Computed values

formula & symmetry & functional & result \\
\hline
monoclinic SrCa₄O₅ & C2/m & GW (G0W0@r2SCAN) & theoretical E_gap 6.29 eV \\
monoclinic Ca₂ScMoO₆ & C2/m & r2SCAN+U & electron effective mass for density of states calculations 2.3 m_0; CB effective density of states at 300 K 8.9e+19 per cm³; ΔE to next CB (same spin) 0.12 eV; effective mass (holes) 7.0 m_0; hole density-of-states effective mass 15 m_0; N_v at 300 K 1.5e+21 per cm³ \\
orthorhombic AgAu₂ & Pnma & DFT-r2SCAN & 4d-projected electron count per Ag site in the occupied bands 9.9; centroid of the occupied Ag 4d PDOS (E_F = 0) -4.59 eV; 5d-projected electron count per Au site in the occupied bands 9.8; centroid of the occupied Au 5d PDOS (E_F = 0) -4.28 eV \\
Mg2TcN3 & P-1 & DFT-r2SCAN & valence-band hole effective mass at an angle of 16° to the reciprocal axis a* 1.3 m_0; hole eff. mass (8° from c) 2.2 m_0; hole effective mass m_h* at 8° from the b* axis 6.8 m_0 \\
TiV2Ga3 & Cmmm & DFT-r2SCAN & elastic stiffness C11 170 GPa; elastic stiffness C12 91.5 GPa; elastic stiffness C13 82.9 GPa; elastic stiffness C22 177 GPa; elastic stiffness C23 93.2 GPa; elastic stiffness C33 217 GPa \\
orthorhombic NiGeAs & Pmn2₁ & DFT-r2SCAN & average interband ε₂ between 800 and 2500 nm 21 \\
ZrTiO4 & P21/c & DFT-r2SCAN & closest Ti–O contact distance 1.94 angstrom; closest Zr–O contact distance 2.08 angstrom \\
WMo2NiB3 & Cmcm & DFT-r2SCAN & DOS(E_F) (with SOC) 0.33 per eV per atom \\
orthorhombic Sc₆Co₂Ge & Immm & DFT-r2SCAN & reflectivity (450 nm) 54 %; reflectivity (550 nm) 53 %; reflectivity (633 nm) 53 %; reflectivity (650 nm) 54 % \\
rhombohedral RaMg(CO₃)₂ & R3̄m & DFT-r2SCAN & closest C–O contact distance 1.28 angstrom; closest Mg–O contact distance 2.07 angstrom; closest Ra–O contact distance 2.99 angstrom \\
hexagonal K₂Mo₃As₃ & P6̄m2 & r2SCAN+rVV10 & Bader partial charge averaged over K sites 0.77 e; Bader partial charge averaged over Mo sites 0.53 e; Bader partial charge averaged over As sites -1.04 e \\
orthorhombic YSc₂Mg & Immm & DFT-r2SCAN & closest Sc–Mg contact distance 3.08 angstrom; closest Y–Mg contact distance 3.22 angstrom \\
triclinic Mg(BC₄N₄)₂·6H₂O & P1̄ & r2SCAN+rVV10 & 2p-projected electron count per B site in the occupied bands 2.3; B 2p-band center vs. VBM (occupied states) -5.36 eV; 2p-projected electron count per C site in the occupied bands 2.5; C 2p-band center vs. VBM (occupied states) -2.69 eV; 2p-projected electron count per O site in the occupied bands 5.1; O 2p-band center vs. VBM (occupied states) -2.74 eV \\
Zr2TcTl & P4/mmm & DFT-r2SCAN & volume per atom 20.3 Å^3/atom \\
IrSb & P63/mmc & DFT-r2SCAN & bare conduction-electron plasma energy E_p 6.73 eV; unscreened plasma energy (minimum over polarisation directions) 6.49 eV; lowest-energy plasmon 21.66 eV; −ε_1/ε_2 at 633 nm 0.47; solar energy absorption of an opaque layer 38 %; daylight transmittance of a 10 nm film 36 % \\
monoclinic LaVOSe₂ & C2/m & DFT-HSE06 & theoretical smallest direct band-gap energy E_g,dir 0.86 eV \\